Simulation summary

compound	space group	method	volume [Å³ per atom]
AuIn	P6₃/mmc	DFT-r2SCAN	22